Computed values

We ran MS-PBEl on Cs2UO4 (space group Cmmm) and found that its average volume per atom is 28 Å^3/atom. We ran DFT-PBEsol on MgAl2B6 (space group P6/mmm) (remark: without LO-TO splitting) and found that its top zone-centre optical mode is 966 1/cm. When chalcopyrite CdSnP2 (space group I-42d) (-2% biaxial strain in the (100) plane) is calculated with DFT (r2SCAN), the mh* (harmonic average over directions) is 0.159 m0, the energy difference ΔE with respect to the unstrained lattice is 5.991 meV atom⁻¹ and the ⟨σ∥⟩ (tension positive) is -1.843 GPa. When Hf5ZrC2P2 (space group Amm2) (+3% biaxial strain in the (100) plane) is calculated with AM05, the DOS near EF (about ±0.2 eV) is 0.402 states/eV per atom. When SiTe2 (space group I4/mcm) (at 1.5 GPa) is calculated with hybrid DFT (HSE06), the average volume per atom is 25 Å^3/atom. When CaPbTe₂ (space group P4/mmm) (on the lattice of CaSnTe2) is calculated with DFT (r2SCAN) (remark: doubtful), the calculated energy gap is 1.3 eV. We ran DFT-PBEsol on SrSbO₃ (space group C2/m) and found that its shear modulus (VRH average) is 48.24 GPa, its Hill-averaged Young's modulus is 129.5 GPa, its median of the optical transition energies is 5.035 eV, its Poisson's ratio (Voigt–Reuss–Hill average) is 0.342 and its polycrystalline longitudinal elastic wave velocity vl is 5.794 km/s. We ran r2SCAN+SOC on ordered Mo₀.₅W₂.₅Ta (space group Pm) (remark: doubtful: it includes the strain energy of another functional's geometry) and found that its ΔHf is -0.1 eV atom⁻¹. We ran PET-OMAD-S (machine-learned potential) on Ta5Nb2 (space group I4/mmm) and found that its average volume per atom is 18 Å^3/atom. We ran DFT-PBEsol on BaSrCo4O8 (space group P-3) (-3% uniaxial strain along [0001]) and found that its average strain perpendicular to the loading direction is 0.980 %. We ran hybrid DFT (HSE06) on Sc₄RuNi (space group I422) (at 4 GPa) and found that its average volume per atom is 19 Å^3/atom. When BaCu4Se3 (space group Cmcm) (+3% biaxial strain in the (100) plane) is calculated with DFT (LDA), the DOS near EF (about ±0.4 eV) is 0.099 states/eV per atom. When ordered Zr₀.₇₅Ti₀.₂₅O₂ (space group P4̄3m) (+2.4% biaxial strain in the (001) plane) is calculated with hybrid DFT (HSE06), the mass density is 5.573 g/cm³, the average distance from each atom to its closest neighbor is 1.992 angstrom, the shortest Zr–neighbor distance in the first coordination shell is 2.067 angstrom, the longest Zr bond length in the first coordination shell is 2.429 angstrom and the ε⊥ (normal to the (001) plane) is -1.586 %. We ran DFT (r2SCAN) on ordered Ti₀.₅Zr₀.₅N (space group C2/m) (-0.8% uniaxial strain along [010]) and found that its average volume per atom is 11 Å^3/atom. When BaNiS₂O₈ (space group R3̄) is calculated with LAK, the magnetic moment is 0.2 Bohr magnetons per atom. When LaTlInYSe₄ (space group P2/m) is calculated with DFT (r2SCAN), the electron band mass is 0.78 m0.